Calculated properties

the aqueous cleavage of the Ge-O bond of Ge(OGeH3)(OH)2-OGeH3 (a cluster model of GeO2) by HCl, 3 further explicit waters, etchant at 1 mol/L, its parts already together, associative path
functional: PBE0-D3(BJ)/SMD//B3LYP-D4
remark: this method missed its lab check
effective activation Gibbs energy at 25 °C (maximum rise above the lowest preceding minimum, reactants included): 25.8 kJ/mol
log10(k_Eyring/s⁻¹) per bond at 25 °C with 1 mol/L pre-associated etchant: 8.3

the aqueous oxidation of the Ge-Sn bond of GeH3-SnH3 (a cluster model of GeSn) by H2O2, 3 further explicit waters, etchant at 1 mol/L, one-step oxidation
functional: PBE0-D3(BJ)/SMD//B3LYP-D4
remark: this method missed its lab check
effective activation Gibbs energy at 25 °C (maximum rise above the lowest preceding minimum, reactants included): 148.1 kJ/mol
base-10 logarithm of the per-bond Eyring rate in s⁻¹ at 25 °C and an etchant concentration of 1 mol L⁻¹: -13.1

aqueous oxidation of the Si-Si bond of Si(BH3⁻)(SiH3)(OH)-SiH3 (a cluster model of silicon with boron) by peracetic acid, extra explicit H2O: 3, etchant: 1 mol/L, mechanism: one-step oxidation
functional: PBE0-D3(BJ)/SMD//B3LYP-D4
remark: this method missed its lab check
effective activation Gibbs energy at 25 °C (maximum rise above the lowest preceding minimum, reactants included): 92.1 kJ/mol
base-10 logarithm of the per-bond Eyring rate in s⁻¹ at 25 °C and an etchant concentration of 1 mol L⁻¹: -3.4

the aqueous oxidation of the Si-B bond of SiH2(OH)-BH3⁻ (a cluster model of boron-doped silicon) by HO2⁻, 3 further explicit waters, etchant at 1 mol/L, an alternative to the lowest path found, multistep oxidation
functional: DLPNO-CCSD(T)/CBS//B3LYP-D4 plus ωB97M-V/SMD solvation
remark: this method missed its lab check; continuum solvation is poor at so high a charge
effective activation Gibbs energy at 25 °C (maximum rise above the lowest preceding minimum, reactants included): 81.6 kJ/mol